First-principles data

amorphous InGaZnO4, O atom (of a hydroxyl; neighbours Ga at 1.95 Å (which has 4 O), In at 2.24 Å (6 O), In at 2.57 Å (5 O); H at 0.969 Å; 0.97 Å from the defect) at interstitial H (charge +1; as a hydroxyl; nearest metals Ga at 2.5 Å, In at 2.6 Å, In at 2.8 Å, Zn at 2.8 Å and Ga at 2.8 Å) by LAK on r²SCAN geometries (remark: such values missed their lab check; a learned potential made the glass) => C_Q(¹⁷O) -6.05 MHz, asymmetry parameter of the nuclear quadrupole interaction 0.57